Calculated properties

crystal	space group	theory	calculated blueshift of the absorption onset from the bandgap [eV]	lowest photon energy with direct absorption coefficient α_dir ≥ 10 μm⁻¹ [eV]	optical absorption coefficient for vertical transitions at a wavelength of 589 nm [per μm]	limiting efficiency of a 0.5-micrometre-thick solar cell based on the direct absorption spectrum [%]
Mn3VSb2(PO4)6	R3	r2SCAN+U shifted to the HSE06 gap	0.05	1.77	7.3	23.3